Computed values

tin(IV) oxide (space group No. 164)
functional: DFT (LDA)
ΔEf: -1.74 eV/atom
expt.: SnO2 (rutile, P42/mnm): formation enthalpy -138.8 kcal/mol, or -2.006 eV/atom

Cd4Sb2Se (space group P-6m2)
functional: r2SCAN+D4
remark: doubtful: it includes the strain energy of another functional's geometry
ΔEf: -0.13 eV/atom

SeSn2Te, nanosheet
functional: DFT-PBE
remark: doubtful: it includes the strain energy of another functional's geometry
ΔEf: -0.27 eV/atom

FeNi2 (space group No. 65)
functional: SevenNet-0 (machine-learned potential)
ΔEf: -0.04 eV/atom

HfZr2TiO8 (space group Pmm2)
functional: DFT-PBEsol
ΔEf: -3.37 eV/atom

NbTaTe4 (space group No. 164)
functional: PBE+D3(BJ)
ΔEf: -0.37 eV/atom

AgCs2F6Pd (space group No. 225)
functional: TPSS
remark: doubtful: it includes the strain energy of another functional's geometry
ΔEf: -1.87 eV/atom

GeS4Si (space group No. 82)
functional: RPBE
ΔEf: -0.44 eV/atom